DFT results

| Formula | Space group | System | Method | Remark | Result | experiment |
|---|---|---|---|---|---|---|
| Ag₄AlGa₃Se₄Te₄ | C2 | - | DFT-PBE | - | m_e* 0.06 m_0 | - |
| δ-Al₃Ni₂ | - | aluminum-site gallium (6-fold site), 1 in 18 | DFT-PBE | - | cell length a 4.034 Å; unit-cell parameter c 4.935 Å; average distance from the dopant site to its 6 nearest neighbors 2.441 Å; ΔV_atom/V_atom 0.230 % | - |
| Ga₂SeS | - | atomically thin sheet | DFT-PBEsol | doubtful | electron affinity χ 3.93 eV | - |
| NaBiS2 | R-3m | (11-20) surface, 16.1 Å film | PBE+D3(BJ) | doubtful: it includes the strain energy of another functional's geometry | surface energy 0.70 J m-2 | - |
| AlInGa₂O₆ | R3 | gallium-site germanium (site 1 of 2), 1 in 8 | DFT-PBEsol | - | computed largest energy gap near the Fermi level 2.334 eV; computed energy gap between occupied and unoccupied states 0.000 eV | - |
| Ge₂Sb₂Te₅ (GST) | Cm | (010) slab, 6.0 Å film | optB88-vdW | - | computed direct band gap 0.570 eV | bulk Ge2Sb2Te5 (hexagonal, P-3m1): optical gap = 0.5 eV |
| Ge₅C | P6̄2m | neutral carbon-on-germanium antisite defect (next to 1 C), 36-atom cell | DFT-PBE | - | average outward displacement of the defect's nearest neighbors -0.342 Å; maximum host-atom displacement Δr_max 0.365 Å | - |
| HfTi3N2 | Amm2 | (010) surface, 13.9 Å film | DFT-r2SCAN | - | surface energy 2.35 J m-2 | - |
| Ge₂SSe | P2₁/m | atomically thin sheet, 2 layers | DFT (LDA) | - | electron affinity χ 3.86 eV | - |
| Ni₂TlS₂(101) surface | I4/mmm | 3.6 Å film | DFT-r2SCAN | doubtful: it includes the strain energy of another functional's geometry | surface energy 0.41 J m-2 | - |
| SnGe₃Si₂N₈ | Pm | neutral nitrogen self-interstitial, 28-atom cell | r²SCAN+D3(BJ)-ATM | - | net μ_spin per cell 1 μ_B; largest local magnetic moment (spin contribution) 0.268 μ_B | - |
| tetragonal hafnium oxide(100) surface | - | 9.0 Å film | DFT-PBE | - | surface energy 1.43 J m-2 | - |
| InSe | - | sheet | DFT-PBE | - | computed electronic band gap 1.65 eV | - |
| BaSrSi₄ | P2/m | - | DFT-PBEsol | - | cell length a 5.130 Å; lattice parameter b 4.007 Å; unit-cell parameter c 6.947 Å | - |
| In₂Ga₂AlP₅ | Cm | - | DFT-PBEsol | - | volume per atom 22.2 A^3/atom | - |
| Zn₂TiSnO₆ | R3 | - | DFT-PBEsol | - | orientationally averaged electronic relative permittivity ε_r,∞ 5.567; directionally averaged long-wavelength refractive index 2.359; optical birefringence (extraordinary minus ordinary) -0.060 | - |
| Ti2S3Te | P3m1 | - | r²SCAN+rVV10 | - | average DOS within approximately ±0.4 eV of the Fermi level 0.535 states/eV per atom | - |
| Ga2TeSe | Cm | sheet, 1 layer | DFT (LDA) | doubtful | IP 5.54 eV | - |
| CaCuO₂ | P4/mmm | neutral vacant copper site, 32-atom cell, from the pure elements | MACE-MPA-0 (machine-learned potential) | - | formation energy E_f 1.00 eV | - |
| Pt₄S₂Se₃Te₃ | P3m1 | sulfur-site chlorine (site 1 of 2), 25% Cl | r²SCAN+D3(BJ) | - | cell length a 3.821 Å; unit-cell parameter c 20.71 Å; average distance from the dopant site to its 3 nearest neighbors 2.683 Å; ΔV_atom/V_atom 0.494 % | - |
| PtBi₂ (platinum dibismuthide) | I4/mmm | (100) slab, 6.8 Å film | DFT-PBE | - | average DOS within approximately ±0.2 eV of the Fermi level 0.602 states/eV per atom | - |
| In2GaP2Sb | P3m1 | (11-20) surface, 6.4 Å film | DFT-HSE06 | - | electron affinity χ 4.34 eV | - |
| SiC (silicon carbide) | Cm | carbon-site nitrogen (next to 2 C and 2 Si), 1 in 15 | DFT (LDA) | - | substitution energy -1.58 eV | - |
| In₆Al | C2/m | neutral interstitial hydrogen, 35-atom cell, Al-rich | DFT-r2SCAN | doubtful: it includes the strain energy of another functional's geometry | formation energy E_f 0.90 eV | - |
| Ge4Bi3SbTe10 | Pm | - | DFT-r2SCAN | doubtful: the k-mesh, or the interpolation on it, may be too coarse | average nearest-neighbor distance around Sb (CN = 6) 3.101 Å; average nearest-neighbor distance around Bi (CN = 6) 3.160 Å | - |
| Ni₃Sn₂Bi₂ | C2/m | - | DFT-r2SCAN | - | average DOS within approximately ±0.2 eV of the Fermi level 0.432 states/eV per atom | - |
| GaAlN₂ | Cm | neutral vacant gallium site (site 2 of 3), 36-atom cell | DFT-PBE | - | net μ_spin per cell 3 μ_B; largest local magnetic moment (spin contribution) 0.222 μ_B | - |
| RuAl | R-3m | - | DFT-PBEsol | - | product of resistivity and electron mean free path along the c direction 5.611 10⁻¹⁶ Ω m² | - |
| hexagonal YPdAl(101̄0) surface | - | 18.6 Å film | PET-MAD-S 1.6 (machine-learned potential) | - | surface energy 1.50 J m-2 | - |
| TaVO₄ | Cmmm | - | vdW-DF | - | computed electronic band gap 0.00 eV | - |
| marcasite iron disulfide(010) surface | - | 13.5 Å film | DFT-HSE06 | doubtful | computed direct band gap 1.794 eV | - |
| B₆N₃AsP₂ | P31m | - | MACE-MPA-0 (machine-learned potential) | - | polycrystalline shear modulus in the Voigt-Reuss-Hill approximation 91.81 GPa; modulus of elasticity (Hill average) 238.9 GPa; maximum phonon frequency at Γ (simulation cell) 789.8 cm-1; ΔH_mix relative to B₂NP (P3m1) and B₂NAs (P3m1) -1.297 meV atom⁻¹; Poisson's ratio (Hill) 0.301; empirically predicted hardness H_V 13.86 GPa | - |